DFT results

We ran r2SCAN on Ge2Sn3Si2C in Amm2 and found that its electronic density of states near the Fermi level (within about 0.4 eV) is 0.237 states/eV per atom and its maximum zone-centre phonon frequency ω_max of the modelled cell is 499.7 cm⁻¹. When ScGaAl2N4 in Pm (-0.5% biaxial strain in the (100) plane) is calculated with PBEsol, the calculated band gap E_g is 3.00 eV. We ran r2SCAN on TiTa2AlC2 in P63/mmc and found that its average volume per atom is 12.9 Å3/atom. We ran r2SCAN on SrAl4S7 in C2/c (+1% uniaxial strain parallel to [010]) and found that its longest Sr bond length in the first coordination shell is 3.390 Å and its average transverse strain is -0.193 %. When Zn2SnTe4 in P-42m is calculated with PBEsol, the bulk modulus B_0 is 35 GPa. We ran r2SCAN on HfPtCuZn in F-43m and found that its formation energy is -0.60 eV atom⁻¹. We ran r2SCAN on V4FeW3 in Im-3m (applied [110]–[001] shear of +1.8%) and found that its lowest zone-centre optic mode frequency (negative when imaginary) is 139.9 cm⁻¹. When Na2PbHgCl6 in R3 (+1.5% uniaxial strain parallel to [1-100]) is calculated with r2SCAN, the average volume per atom is 27.0 Å3/atom.